DFT results

formula & space group & case & functional & result \\
\hline
ZrNbCAs & P$\bar{3}$m1, trigonal & $\mathrm{V_{As}}$[0], 32-atom simulation cell & r²SCAN & density of states N(E) averaged over approximately E$_{F}$ ± 0.4 eV 0.296 states/eV per atom \\
palladium aluminum silicide (PdAl$_{4}$Si) & R$\bar{3}$m, rhombohedral & (11$\bar{2}$0) face, d$_{slab}$ = 6.3 Å & r²SCAN & average distance from each atom to its closest neighbor 2.515 Å; extent of the slab's atomic coordinates along the surface normal 4.326 Å; minimum interatomic distance 2.487 Å \\